DFT results

At the HSE06 hybrid DFT level, the F interstitial in monoclinic HfO$_2$ shows a distance from the F atom to its nearest neighbour, Hf (charge -1) of 2.12 Å.